{"compound": "clean Si(001)-2×1", "system": "band of the Sn-H stretch of SnH3 bonded to Si (the lower in wavenumber of 2 such; one mode per cell) at the reacting site after the step SnH4(g) → SnH3* + H* (at the two atoms of one dimer (bare Si and bare Si)), 2.4 nm² cell", "method": "DFT-PBEsol", "remark": "not checked against measurements; the product may have lower forms", "I_IR per cell (E ⊥ surface) [km/mol]": 0.2}
{"compound": "hydroxylated (101) face of α-cristobalite SiO2 with 4.9 OH nm⁻² present as single silanols", "system": "band of the Si-O stretch of OH bonded to Si (the lower in wavenumber of 2 such; one mode per cell) at the reacting site after the step O-SiH2I* + H2O → O-SiH2(OH)* + HI (earlier: SiH2I2 binds at O-H and loses I as HI), 1.6 nm² cell", "method": "rev-vdW-DF2", "remark": "not checked against measurements; the product may have lower forms", "I_IR per cell (E ⊥ surface) [km/mol]": 15}